First-principles data

| Formula | Space group | System | Method | ΔH_f [eV per atom] | lab value |
|---|---|---|---|---|---|
| hexagonal intermetallic ScZn2 | P63/mmc, hexagonal | - | PBEsol | -0.37 | - |
| rhombohedral Bi2TeSe2 | R3m, rhombohedral | - | r²SCAN | -0.38 | Bi2TeSe2 (R-3m): formation enthalpy = -128 kJ/mol |
| cubic intermetallic MgTiRuSn | F-43m, cubic | - | r²SCAN | -0.34 | - |
| monoclinic AgCuO2 (silver copper oxide) | P21/c, monoclinic | - | r²SCAN | -0.49 | - |
| hexagonal BiInS2 (bismuth indium sulfide) | P63/mcm, hexagonal | - | r2SCAN+rVV10 | -0.56 | - |
| monoclinic CaO2 (calcium oxide) | C2/c, monoclinic | - | r²SCAN | -2.16 | CaO2 (I4/mmm): formation enthalpy = -157.5 kcal/mol |
| MoSeS | P-3m1 | - | r2SCAN+D4 | -0.87 | - |
| hexagonal NaNb2CS2 | P63/mmc, hexagonal | - | PBEsol | -1.05 | - |
| monoclinic CaNiCo2O6 (calcium nickel cobalt oxide) | C2/m, monoclinic | - | r²SCAN | -1.70 | - |
| triclinic GaP3N6 | P1, triclinic | - | r²SCAN | -0.44 | - |
| Cr2MnC3 | P-62m | no spin | r²SCAN | 0.13 | - |
| trigonal WAsS2 | P3, trigonal | - | r2SCAN+rVV10 | -0.67 | - |
| tetragonal MnGeAs2 | I-42d, tetragonal | - | r2SCAN+rVV10 | -0.17 | - |
| Au2SnSb | P-6m2 | - | r²SCAN | -0.07 | - |
| cubic Ba2SbBr | Fd-3m, cubic | - | r2SCAN+rVV10 | -1.79 | - |
| orthorhombic LiAgSc2S4 (lithium silver scandium sulfide) | Imma, orthorhombic | - | r²SCAN | -1.70 | - |
| MgHgAs8 | P21 | - | r²SCAN | -0.12 | - |
| cubic Zn5Si3P6Te2 | I-43m, cubic | - | r2SCANh | -0.39 | - |
| trigonal BaSr2Hf6N9 (barium strontium hafnium nitride) | P-3m1, trigonal | - | r²SCAN | -1.72 | - |
| hexagonal CrWS4 (chromium tungsten sulfide) | P-6m2, hexagonal | - | r2SCAN+rVV10 | -0.81 | - |
| orthorhombic GeS2 | Pbam, orthorhombic | - | r2SCAN+rVV10 | -0.36 | GeS2 (phase not stated): formation enthalpy = -125.4 kJ/mol, or -0.4332 eV/atom (298 K) |
| cubic intermetallic Nb6AuIn | F4132, cubic | - | r²SCAN | -0.09 | - |
| monoclinic RuN3Cl2 | C2/m, monoclinic | - | r2SCAN+rVV10 | -0.46 | - |
| NaBiSe2 | Fd-3m | - | r2SCAN+rVV10 | -0.86 | - |
| skutterudite NiP3 | - | - | r²SCAN | -0.33 | formation enthalpy = -39.318 kcal/mol (298 K) |
| orthorhombic HfTiSnO6 (hafnium titanium tin oxide) | Pna21, orthorhombic | - | r²SCAN | -2.99 | - |
| CuTaMoO6 | C2 | no spin | r²SCAN | -2.13 | - |
| ScSbTe3 | R3m | - | vdW-DF-cx | -0.67 | - |
| α-ZnP2 | - | - | r2SCANh | -0.34 | formation enthalpy = -101.7 kJ/mol (tetragonal, 298 K) |
| monoclinic (S4)(S6)(As4O6)2 | Cm, monoclinic | - | HSE06+D3 | -0.72 | - |
| tetragonal AuAlSiTe4 | I-4, tetragonal | - | HSE06+D3 | -0.22 | - |
| monoclinic NaCoGe2O6 | C2/m, monoclinic | - | r²SCAN | -1.75 | - |